LC-ωPBE-D3(BJ)/SMD//B3LYP-D4 predicts that the aqueous-phase reaction of HF plus H$_{3}$O⁺ with the germanium silicate model cluster GeF$_{3}$–OSi(OH)$_{3}$ that breaks the Ge–O bond (associative mechanism, 3 additional explicit waters, preformed etchant complex at 1 mol/L) (remark: this method missed its lab check) has a free energy ΔG of the fourth reaction intermediate referenced to infinitely separated reactants (adduct, 25 °C) of -4.8 kJ mol⁻¹, a free energy of TS5 (Ge-O bond breaking) at 25 °C with respect to the separated reactants of 16.6 kJ mol⁻¹ and a ΔG$_{PC}$ relative to isolated reactants (T = 25 °C) of 0.1 kJ mol⁻¹.

ωB97M-V/SMD//B3LYP-D4 predicts that the splitting of Si(CH$_{3}$)(NH$_{2}$)$_{2}$-NHSiH$_{3}$ (model cluster for SiCN) at its Si–N bond by aqueous HF with two etchant molecules taking part (associative mechanism, 3 additional explicit waters, preformed etchant complex at 1 mol/L) (remark: this method missed its lab check) has a free energy ΔG of the fourth reaction intermediate referenced to infinitely separated reactants (adduct, 25 °C) of -56.4 kJ mol⁻¹, a ΔG‡ of TS5 measured from the separated reactants (H-transfer step, 25 °C) of -46.3 kJ mol⁻¹, a ΔG for forming the fifth intermediate, an adduct, from the separate reactants at 25 °C of -49.3 kJ mol⁻¹, a G(TS6, Si-N breaking) − G(separated reactants) at 25 °C of -46.2 kJ mol⁻¹ and a ΔG$_{PC}$ relative to isolated reactants (T = 25 °C) of -105.6 kJ mol⁻¹.